Computed values

HISS run on interstitial O near the orthorhombic Hf0.5Zr0.5O2(100)/amorphous SiO2 interface, on the a-SiO2 side, 4.8 Å from interface 1, bonds to Si: 2 at charge 0, 2 at charge -2 (remark: one site in one model; a metastable level in HSE06; the defect moves or rebonds away from this site; its depth differs with its charge; the same calculation in HSE06 missed its lab check) finished: Fermi energy, from the orthorhombic Hf0.5Zr0.5O2 VBM, at which charge states 0 and -1 are equally stable = 4.09 eV, Fermi energy, from the orthorhombic Hf0.5Zr0.5O2 VBM, at which charge states -1 and -2 are equally stable = 3.73 eV
HISS run on O vacancy near the interface of orthorhombic Hf0.5Zr0.5O2(100) on amorphous Al2O3, 3-coordinated site (all Al) in amorphous Al2O3, 2.3 Å away from interface 1 (remark: one site in one model; a metastable level in HSE06; the same calculation in HSE06 missed its lab check) finished: Fermi energy, from the orthorhombic Hf0.5Zr0.5O2 VBM, at which charge states +1 and 0 are equally stable = 4.33 eV